First-principles data

Task: estimate the r2SCAN+rVV10 result for V4CrMo [#65].
Answer: N(E) within ~0.2 eV of EF 1.112 states/eV per atom

Q: What does WC give for Sr2Pt4AgSb3 [#115] (-3% [001] uniaxial strain) (remark: doubtful)?
A: The N(E) within ~0.2 eV of EF is 0.371 states/eV per atom.

Q: What does PBEsol give for VMoPt4 [#47]?
A: The N(E) within ~0.2 eV of EF is 0.661 states/eV per atom.

Task: estimate the LDA+SOC result for Sc4CoAg3 [#123].
Answer: N(E) within ~0.2 eV of EF 0.921 states/eV per atom and maximum site-projected spin moment 0.001 μB

Task: estimate the r2SCAN+rVV10 result for CrWN2 [#25] (ε_biax = -1.6% in the (001) plane).
Answer: N(E) within ~0.2 eV of EF 0.606 states/eV per atom and mean Fermi velocity ⟨vF⟩ 3.356 10⁵ m/s

Task: estimate the r2SCAN result for Co5Ge3 [#65] (ε_biax = +1.2% in the (010) plane).
Answer: N(E) within ~0.2 eV of EF 0.567 states/eV per atom, spin polarization near the Fermi level -1.56 % and maximum site-projected spin moment 1.215 μB

Task: estimate the PBEsol result for Ta4Ni [#87].
Answer: N(E) within ~0.2 eV of EF 1.069 states/eV per atom, Voigt–Reuss–Hill shear modulus 49.59 GPa, E_Hill 137.8 GPa, C11 275.0 GPa, C12 175.3 GPa and C13 177.2 GPa

Q: What does LDA give for CaSc2FeO6 [R-3]?
A: The N(E) within ~0.2 eV of EF is 0.604 states/eV per atom, the spin polarization near the Fermi level is -100 % and the maximum site-projected spin moment is 1.725 μB.